Simulation summary

According to LAK, Ag4 Ba2 Bi1 Sn3 [P-4m2] has an electronic DOS in a window of about ±0.2 eV centered on the Fermi energy of 0.437 states/eV per atom.
According to DFT (LDA), ZrTiVN3 [P3m1] (+1.6% biaxial strain in the (0001) plane) has an electronic DOS in a window of about ±0.2 eV centered on the Fermi energy of 0.544 states/eV per atom.
According to DFT-PBEsol, B3 Mo1 [R-3m] (in the CrB3 lattice) has an electronic DOS in a window of about ±0.2 eV centered on the Fermi energy of 0.204 states/eV per atom.
According to DFT-PBEsol, γ-MoC [P-6m2] (+1.5% biaxial strain in the (0001) plane, other dimensions held) has an electronic DOS in a window of about ±0.2 eV centered on the Fermi energy of 0.220 states/eV per atom, a ⟨vF⟩ of 5.573 10⁵ m/s, an E_strained − E_unstrained of 12.08 meV per atom and a direction-averaged in-plane stress σip (positive for tension) of 12.16 GPa.
According to DFT-PBEsol, MoRu2B4 [Immm] (on the lattice of MoFe2B4) has an electronic DOS in a window of about ±0.2 eV centered on the Fermi energy of 0.507 states/eV per atom.
According to DFT-PBEsol, Ba2 O5 Pd3 [Cmmm] (at a pressure of 5 GPa) has an electronic DOS in a window of about ±0.2 eV centered on the Fermi energy of 0.575 states/eV per atom.
At the AM05 level, Fe2 In3 [P-3m1] (biaxially strained by +2% in the (0001) plane, cell otherwise fixed) shows an electronic DOS in a window of about ±0.2 eV centered on the Fermi energy of 0.515 states/eV per atom, a degree of spin polarisation around EF of -44.68 % and a maximum local spin moment of 2.291 Bohr magnetons.
At the DFT-PBEsol level, PdBiSn [R3m] shows an electronic DOS in a window of about ±0.2 eV centered on the Fermi energy of 0.459 states/eV per atom.
At the DFT-PBEsol level, Mo4AlRuN2 [P-6m2] (-0.5% uniaxial strain along [11-20]) shows an electronic DOS in a window of about ±0.2 eV centered on the Fermi energy of 0.628 states/eV per atom, an E_strained − E_unstrained of 0.162 meV per atom and a uniaxial stress σ (positive in tension) of -1.061 GPa.
According to N12, Cu1 Dy2 O4 [I4/mmm] has an electronic DOS in a window of about ±0.2 eV centered on the Fermi energy of 0.574 states/eV per atom, a degree of spin polarisation around EF of -84.67 % and a maximum local spin moment of 4.773 Bohr magnetons.
At the BEEF-vdW level, LaRuC2 [Cmcm] (+3% shear strain between [001] and [100]) shows an electronic DOS in a window of about ±0.2 eV centered on the Fermi energy of 0.545 states/eV per atom, an E_strained − E_unstrained of 4.142 meV per atom and a shear stress σs of 3.067 GPa.
At the AM05 level, Co1 Fe3 Nb2 [R-3m] shows an electronic DOS in a window of about ±0.2 eV centered on the Fermi energy of 1.518 states/eV per atom, a degree of spin polarisation around EF of -20.06 % and a maximum local spin moment of 1.484 Bohr magnetons.